Simulation summary

Boltzmann equation in r2SCAN+U gives CuTa2O6 [Pbcn] (temperature: 300) (remark: without scattering by spins) an average κ_lat (r2SCAN+U, 300 K) of 4.94 W/m·K, a lattice thermal conductivity along the least conductive direction at 300 K (BTE, r2SCAN+U) of 3.47 W/m·K and a r2SCAN+U Boltzmann-transport phonon thermal conductivity anisotropy factor (highest/lowest direction) at T = 300 K of 1.66.

Boltzmann equation in r2SCAN+U gives LiLuMo3O8 [P6_3mc] (temperature: 300) an average κ_lat (r2SCAN+U, 300 K) of 7.40 W/m·K, a lattice thermal conductivity along the least conductive direction at 300 K (BTE, r2SCAN+U) of 5.23 W/m·K, a r2SCAN+U Boltzmann-transport phonon thermal conductivity anisotropy factor (highest/lowest direction) at T = 300 K of 1.62, a mean fractional linewidth ⟨Γ/ω⟩ at T = 300 K from the r2SCAN+U phonon Boltzmann equation of 1.18 % and a wave-like tunneling fraction of the lattice thermal conductivity at 300 K from the Boltzmann transport equation with r2SCAN+U of 3.61 %.